Simulation summary

| crystal | system | theory | energy difference ΔE with respect to the unstrained lattice [meV atom⁻¹] | avg. in-plane σ2D (tension > 0) [N/m] |
|---|---|---|---|---|
| ordered W0.5Mo0.5Se2 | 2D form, -1.2% biaxial strain in its plane | SevenNet-0 (machine-learned potential) | 3.923 | -1.682 |